Computed values

crystal & symmetry & theory & result \\
\hline
cesium zinc chloride CsZn5Cl11 & C2/m & r²SCAN+rVV10 & electron effective mass m* 0.44 m0 \\
MgSn4Te5 & R-3m & r²SCAN+rVV10 & density of states at the Fermi level with spin-orbit coupling 0.007 per eV per atom \\
scandium hafnium aluminum carbide ScHf2AlC & P4/mmm & DFT (r2SCAN) & heat of formation -0.61 eV atom⁻¹ \\
lanthanum ruthenium phosphide La3Ru8P8 & P4/mmm & DFT (r2SCAN) & average Bader volume of La 21.4 Å3; average Bader volume of Ru 16.9 Å3; average Bader volume of P 18.7 Å3 \\
CsCuCo2Cl6 & C2/c & r²SCAN+U+rVV10 & calculated Eg (direct) 1.41 eV \\
intermetallic CaPtInSn & Cmc2_1 & DFT (r2SCAN) & imaginary part of the interband dielectric function at 0.5 eV 39; imaginary part of the interband dielectric function at 0.75 eV 31; imaginary part of the interband dielectric function at 1 eV 27; imaginary part of the interband dielectric function at 1.25 eV 23; imaginary part of the interband dielectric function at 1.5 eV 19; imaginary part of the interband dielectric function at 2 eV 17 \\
barium nickel chromium oxide BaNiCr2O8 & R-3 & r²SCAN+U & Curie temp. 6.0 K; mean-field estimate of the ordering temperature 12 K; Curie–Weiss θ 12 K; energy span of the magnon dispersion 4.5 meV; spin-wave stiffness 4.1 meV Å²; Aex 0.02 pJ/m \\
Ni2CoSbO6 & P1 & r²SCAN+U & magnetic moment per atom 0.00 μB/atom \\
intermetallic In5Ga4Sn & Cm & DFT (r2SCAN) & density of states at the Fermi energy 0.39 per eV per atom \\
intermetallic Co2NiPt & Pmma & DFT (r2SCAN) & shortest Co–Co distance 2.44 Å; nearest-neighbour Co–Ni distance 2.54 Å; nearest-neighbour Co–Pt distance 2.56 Å \\
LaAuGa & C2/m & DFT (r2SCAN) & abs. cross section per particle volume (small sphere in water, 400–700 nm) 22 μm²/μm³; abs. cross section per particle volume (small sphere in water, 700–1350 nm) 5.7 μm²/μm³ \\
Zr2RhIrBi2 & Pm & DFT (r2SCAN) & V/N 22.1 A^3/atom \\
intermetallic Ti2TaCu6 & P6/mmm & DFT (r2SCAN) & elastic shear modulus 74.7 GPa; elastic modulus 195 GPa; Poisson's ratio ν 0.30; calculated density 9.22 g cm⁻³; modulus of hydrostatic compression 164 GPa; A^U 0.61 \\
strontium bismuth manganese oxide SrBiMn2O6 & I4mm & r²SCAN+U & heat of formation -2.11 eV atom⁻¹ \\
intermetallic Ba2Ag4InGa3 & P-4m2 & DFT (r2SCAN) & 5p-projected electron count per In site in the occupied bands 2.4; normalized first moment of the occupied In 5p projected density of states about EF -2.33 eV; 4s-projected electron count per Ga site in the occupied bands 1.5; normalized first moment of the occupied Ga 4s projected density of states about EF -6.03 eV; 4p-projected electron count per Ga site in the occupied bands 2.6; normalized first moment of the occupied Ga 4p projected density of states about EF -2.15 eV \\
La5Pd2Sn & I4/mcm & DFT (r2SCAN) & 5s-projected electron count per Sn site in the occupied bands 1.4; normalized first moment of the occupied Sn 5s projected density of states about EF -7.18 eV; 5p-projected electron count per Sn site in the occupied bands 3.0; normalized first moment of the occupied Sn 5p projected density of states about EF -1.79 eV \\
lanthanum chromium iron phosphide LaCrFeP2 & I-4m2 & DFT (r2SCAN) & bare conduction-electron plasma energy Ep 2.70 eV; unscreened plasma energy (minimum over polarisation directions) 2.15 eV; energy of the lowest-lying plasmon 16.42 eV; solar absorptance αs (opaque) 47 %; luminous transmittance of a 10 nm thick film 28 %; width of the hyperbolic region 0.00 eV \\
CrRh4CuGa2 & P4/mmm & DFT (r2SCAN) & second-order elastic constant C11 356 GPa; second-order elastic constant C12 104 GPa; second-order elastic constant C13 183 GPa; second-order elastic constant C33 276 GPa; second-order elastic constant C44 127 GPa; second-order elastic constant C66 51.1 GPa \\
silver cobalt ruthenium fluoride AgCoRuF6 & P-31c & r²SCAN+U & antiferromagnetic ordering temperature 7.1 K; mean-field estimate of the ordering temperature 17 K; Curie–Weiss θ 9.9 K; energy span of the magnon dispersion 12 meV; fastest spin-wave speed 0.14 km/s; lowest magnon velocity 0.04 km/s \\
SrEuN4 & C2 & DFT (r2SCAN) & shortest N–N distance 1.25 Å; nearest-neighbour Eu–N distance 2.36 Å; nearest-neighbour Sr–N distance 2.46 Å \\
intermetallic Y3Ir8Cu & R3m & DFT (r2SCAN) & perceptual lightness L* 87; color coordinate a* 0.00; CIELAB yellow-blue coordinate b* 3; colour coordinate C* (CIELAB) 3 \\
Yb2YSbO6 & P2_1/c & DFT (r2SCAN) & reflectivity at 450 nm 10 %; reflectivity at 550 nm 20 %; reflectivity at 633 nm 18 %; reflectivity at 650 nm 17 % \\
intermetallic Ba8NiIn2 & C2/m & DFT (r2SCAN) & normalized volume derivative of the magnetic moment, (V/M)(dM/dV) -0.08; modulus of hydrostatic compression 10.3 GPa \\
zinc vanadium oxide ZnV3O8 & P2_1/m & r²SCAN+U & 3d-projected electron count per Zn site in the occupied bands 9.9; zinc 3d band centre (filled states only, valence band top at zero) -6.00 eV; 3d-projected electron count per V site in the occupied bands 2.9; vanadium 3d band centre (filled states only, valence band top at zero) -4.75 eV; 2p-projected electron count per O site in the occupied bands 4.8; oxygen 2p band centre (filled states only, valence band top at zero) -4.21 eV \\